Calculated properties

r2SCAN+rVV10 predicts that Fm-3m Pd(111) with a Pmmn CuTe(001) overlayer has an ideal work of separation (W_sep) of 1.67 J m-2, a shortest interatomic distance across the interface of 2.55 Å and a contact potential difference (CPD) of -0.555 eV.

r2SCAN+rVV10 gives P63/mmc BN(0001) on Pnma GdAlO3(110) an ideal work of separation (W_sep) of 0.405 J m-2, a shortest interatomic distance across the interface of 2.70 Å and an interface dipole Δ of -0.301 eV.

a dielectric-dependent hybrid with spin–orbit coupling predicts that β-Ga2O3/β-(AlxIn1−x)2O3 (x = 0.75) on a (001) β-Al0.25Ga1.75O3 substrate (remark: this method failed a lab check: barrier for holes) has a VBM of the first layer relative to the second layer of 0.233 eV.

r2SCAN+rVV10 gives R-3m Ba3V2O8(0001) with a P6_3/mmc Ti(0001) overlayer (remark: this method failed a lab check: work of separation) an ideal work of separation (W_sep) of 1.41 J m-2.

r2SCAN+rVV10 with HSE06 band edges predicts that C2/m TaSb2(20-1)/I-42m Cu2CdSnTe4(101) (remark: this method failed a lab check: a barrier's change between two metals on one substrate) has a Schottky barrier height for electrons of 0.219 eV and a Schottky barrier height for holes of 0.294 eV.

r2SCAN+rVV10 with HSE06 band edges predicts that Immm CsS(101) on F-43m InAs(110), fit 2 has a VBM of the film relative to the substrate of 0.742 eV and a CBM of the film relative to the substrate of 3.15 eV.

r2SCAN+rVV10 gives F-43m LiZnP(110) with a Fm-3m TiN(100) overlayer a shortest interatomic distance across the interface of 2.10 Å and an interface dipole Δ of -0.572 eV.

r2SCAN+rVV10 with HSE06 band edges predicts that I-42d CuInTe2(110) on I-42d CuGaTe2(110) has a VBM of the film relative to the substrate of -0.0253 eV and a CBM of the film relative to the substrate of -0.394 eV.

r2SCAN+rVV10 predicts that Imma Ca3GeO(110) with a Cccm SrGa2Te4(010) overlayer has an ideal work of separation (W_sep) of 1.38 J m-2, a shortest interatomic distance across the interface of 2.98 Å and an interface dipole Δ of 0.250 eV.

r2SCAN+rVV10 gives Fm-3m CaSe(100) with a Fm-3m BaSe(100) overlayer an ideal work of separation (W_sep) of 0.375 J m-2, a shortest interatomic distance across the interface of 3.33 Å and an interface dipole Δ of -0.398 eV.

r2SCAN+rVV10 gives F-43m ScPdSb(110) with a P4_2/mnm NiF2(100) overlayer an ideal work of separation (W_sep) of 1.04 J m-2, a shortest interatomic distance across the interface of 2.07 Å and an interface dipole Δ of 1.53 eV.

HSE06 with spin–orbit coupling gives InxGa1−xSb (x = 0.1875)/AlxGa1−xSb (x = 0.1875) on a (001) InAs substrate a CBM of the second layer relative to the first layer of 0.222 eV, a VBM of the first layer relative to the second layer of 0.150 eV, a calculated bandgap of the first layer of 0.439 eV and a calculated bandgap of the second layer of 0.810 eV.

r2SCAN+rVV10 with HSE06 band edges predicts that P-3m1 ZrS2(0001) covered by Pmn2_1 Cu2HgSiS4(010) has a VBM of the film relative to the substrate of 0.722 eV and a CBM of the film relative to the substrate of 0.692 eV.

r2SCAN+rVV10 predicts that I4_1/a CaMoO4(001) with a P6_3/mcm Ta5N6(10-10) overlayer has a shortest interatomic distance across the interface of 1.93 Å and an interface dipole Δ of -0.335 eV.

r2SCAN+rVV10 with HSE06 band edges predicts that the 2D heterostructure SnO/MoSSe has a CBM of the top layer relative to the bottom layer of 1.44 eV.

r2SCAN+rVV10 predicts that Pbca HfO2(010) with a Cmc2_1 Zn2PN3(100) overlayer has an ideal work of separation (W_sep) of 2.98 J m-2, a shortest interatomic distance across the interface of 1.89 Å and an interface dipole Δ of -1.62 eV.